Simulation summary

KCu4As2 (space group R-3m), (01-12) surface, ending in half a plane of K over Cu by r2SCAN => outward displacement of the outermost K atoms relative to the slab centre 0.18 Å
Sc2OCl2 (space group C2/m) by r²SCAN+rVV10 => single-layer total magnetization 0.00 μB per formula unit, single-layer thickness (outermost atoms, center to center) 6.02 Å, layer strain upon isolation from the bulk 0.0 %, bulk interlayer spacing 8.93 Å, minimum interlayer atom–atom distance 3.63 Å
GaN, nearest-neighbor C_N–Li_Ga pair by HSE06 (remark: C_N–Li_Ga can rearrange into a lower defect) => binding energy Eb (Fermi energy at mid-gap, positive = bound) -0.10 eV, binding energy Eb (Fermi energy at the conduction band edge, positive = bound) -1.70 eV, binding energy Eb (neutral pair from neutral constituents, positive = bound) 1.32 eV
tetragonal ordered In0.5Al0.5P (space group I-42d, tetragonal), P_i defect by r²SCAN with HSE06 band edges (remark: further charges may be stable) => (+/3+) charge transition level above the VBM 0.12 eV, (+/3+) charge transition level below the CBM 2.23 eV, (0/+) charge transition level above the VBM 1.13 eV, donor ionization energy (0/+) 1.22 eV, acceptor ionization energy (-/0) 1.46 eV, (-/0) charge transition level below the CBM 0.90 eV
(110) spinel CuCr2Se4 surface, terminated by a half-occupied layer of Se, with Cr beneath by r2SCAN => work function 4.79 eV
monoclinic HfO2 (space group P21/c), C on O's site next to W on Hf's site by PBE0 (remark: C_O–W_Hf(+5) has rearranged away from the named sites; C_O–W_Hf can rearrange into a lower defect) => binding energy Eb (C_O^3+ + W_Hf^2+ ⇌ (C_O–W_Hf)^5+, positive = bound) -0.27 eV
4H-SiC, O diffusing interstitially, q = 0 by RPA+ on HSE06's orbitals (remark: The program warned of gap_may_close; this method missed its lab check) => migration energy barrier Em within the (0 0 1) plane 2.91 eV
(010) monoclinic Cu2GeS3 surface, terminated by a half-occupied layer of Cu2S2, with CuGeS2 beneath by r2SCAN => surface energy per unit area 0.55 J/m²
stannite Cu2HgSiTe4, Va_Cu defect, at the chemical potential limit most favorable to the defect by r²SCAN+rVV10 with HSE06 band edges => charge-state 0 formation energy (EF at the VB maximum) 0.43 eV, charge-state -1 formation energy (EF at the VB maximum) 0.45 eV
2H ε-GaSe, S_Se defect, Wyckoff position 2g (0, 0, 0.35), chemical potential limit giving the lowest defect formation energy by r²SCAN+rVV10 with HSE06 band edges => formation energy (EF = Eg/2) 0.05 eV
(10-11) rhombohedral Ba4IrO6 surface (space group R-3c, rhombohedral), terminated by a half-occupied layer of O, with a half-occupied layer of Ir, a half-occupied layer of O and Ba beneath by r2SCAN => calculated forbidden gap width at the crystal surface 0.25 eV
tetragonal ordered Mg0.5Hg0.5Se (space group P-4m2, tetragonal), Al_Mg defect, at the chemical potential limit most favorable to the defect by r²SCAN+rVV10 with HSE06 band edges => formation energy (EF = Eg/2) -0.38 eV